Calculated properties

r²SCAN gives Sc2ZnSi3 (space group Fmmm) a formation energy of -0.52 eV/atom.
G0W0@r2SCAN gives ScRh4In3 (space group I4/mmm) a lifetime of electrons at 2 eV by G0W0 of 8.2 fs, an inelastic mean free path of electrons at 2 eV by G0W0 of 3.0 nm, an inelastic mean free path of electrons at 5 eV by G0W0 of 1.5 nm, a lifetime of holes at 2 eV by G0W0 of 8.5 fs and an inelastic mean free path of holes at 2 eV by G0W0 of 1.8 nm.